Computed values

1. amorphous InGaZnO4, Ga atom (bonded to 4 O; 3.95 Å from the defect) at an O vacancy (charge 0; the missing O was bonded to 2 In, 1 Ga and 1 Zn; nearest metals In at 1.8 Å, Zn at 1.9 Å, Ga at 2.2 Å, In at 2.7 Å and Zn at 3.2 Å): DFT (r2SCAN) (remark: not checked against measurements; a learned potential made the glass; with the core hole its sign may differ) initial-state ΔBE(Ga 1s) vs. the Ga mean in the defect-free film -0.17 eV, initial-state Ga 1s core-level shift (CLS) from the same atom's binding energy in the pristine structure -0.08 eV